First-principles data

Within r²SCAN+rVV10, tetragonal P42/nmc ZrO2 with Mg substituting 3.12% of the cation sites and charge-compensating vacancies on 1.56% of the O sites (clamped to the polar phase's (001) plane at -3% biaxial strain, in its own lowest orientation, one quasi-random Zr31MgO63 cell) is found to have an average Born effective charge of Mg of 2.32 e, an average Born effective charge of Zr of 5.42 e and an average Born effective charge of O of -2.70 e.